Simulation summary

* TaV2Cr4Mo (Pmmm): DFT-PBEsol E_form 0.00 eV/atom
* orthorhombic Co2BiSbO8 (Immm): DFT-r2SCAN (remark: doubtful: it includes the strain energy of another functional's geometry) E_form -1.20 eV/atom
* trigonal LaTiFe2Ge2 (P-3m1): BEEF-vdW E_form -0.55 eV/atom
* tetragonal TaNbCo2Si4 (P-4m2): DFT (LDA) (remark: doubtful: it includes the strain energy of another functional's geometry) E_form -0.37 eV/atom
* tetragonal Cu4UO5 (I4/m): DFT-r2SCAN E_form -1.39 eV/atom
* monoclinic Zr4CoSi4 (C2/m): OFR2 (remark: doubtful: it includes the strain energy of another functional's geometry) E_form -0.92 eV/atom
* cubic Cs2LiBiI6 (Fm-3m): DFT-PBEsol E_form -1.24 eV/atom
* trigonal Rh3Zn2Bi (P-3m1): DFT-HSE06 (remark: doubtful: it includes the strain energy of another functional's geometry) E_form -0.45 eV/atom
* tetragonal YCu2As2Te2O4 (I4/mmm): HSE06+D3(BJ) (remark: doubtful: it includes the strain energy of another functional's geometry) E_form -1.25 eV/atom
* trigonal Ge2Ga2Se5 (P-3m1): vdW-DF-C09 E_form -0.41 eV/atom
* orthorhombic Sr3Pd3Ga2Sn (Imm2): DFT-HSE06 (remark: doubtful: it includes the strain energy of another functional's geometry) E_form -0.72 eV/atom
* Sb2GaP3 (Immm): DFT-PBEsol E_form 0.04 eV/atom
* hexagonal Ti5Mo (P6/mmm): DFT-PBEsol E_form 0.04 eV/atom
* Zr4TaN4 (I4/m): vdW-DF3-opt2 (remark: doubtful: it includes the strain energy of another functional's geometry) E_form -1.72 eV/atom
* tetragonal Cs4KCuO2Se (P4/mmm): DFT-PBEsol E_form -1.07 eV/atom
* BaBi2S4 (Cmcm): PET-MAD-S 1.6 (machine-learned potential) E_form -1.07 eV/atom
* trigonal SnGeTe3 (P-31m): MS2 (remark: doubtful: it includes the strain energy of another functional's geometry) E_form -0.13 eV/atom
* monoclinic Ga4N2PAs (Cm): DFT (LDA) (remark: doubtful: it includes the strain energy of another functional's geometry) E_form -0.21 eV/atom
* Rb3OsO4 (I4/mmm): DFT-r2SCAN E_form -1.49 eV/atom
* monoclinic Sr2ZrSnO6 (C2/m): optB88-vdW (remark: doubtful: it includes the strain energy of another functional's geometry) E_form -3.12 eV/atom
* orthorhombic Ni2CuSn (Pmmn): DFT-PBEsol E_form -0.19 eV/atom
* cubic LiNi2 (Fd-3m): DFT (LDA) E_form -0.01 eV/atom
* trigonal BeCd5Te6 (P3m1): DFT-PBEsol E_form -0.32 eV/atom
* orthorhombic Fr4CuBr3 (Cmmm): DFT-r2SCAN E_form -1.37 eV/atom
* monoclinic Ag2PbS3 (Cc): r²SCAN+rVV10 (remark: doubtful: it includes the strain energy of another functional's geometry) E_form -0.19 eV/atom
* InN (F-43m): DFT-HSE06 E_form 0.08 eV/atom [experiment: InN (wurtzite, P63mc): formation enthalpy -17.6 kJ/mol (298 K)]
* hexagonal chromium monoboride (CrB) (P63/mmc): DFT-HSE06 (remark: doubtful: it includes the strain energy of another functional's geometry) E_form 0.68 eV/atom [experiment: CrB (orthorhombic, Cmcm): formation enthalpy -75.4 kJ/mol]
* rhombohedral CrMo2C2 (R-3m): DFT-HSE06 E_form 0.06 eV/atom
* monoclinic Nb2Pt2S6TeSe (Cm): DFT-PBEsol E_form -0.63 eV/atom
* trigonal Ba2ZnO3 (P-3m1): RPA@r²SCAN (remark: doubtful: it includes the strain energy of another functional's geometry) E_form -2.18 eV/atom
* tetragonal Pt2CuAl (P4/mmm): SevenNet-0 (machine-learned potential) E_form -0.70 eV/atom
* monoclinic BaMn3O6 (C2/m): PBE+U E_form -2.21 eV/atom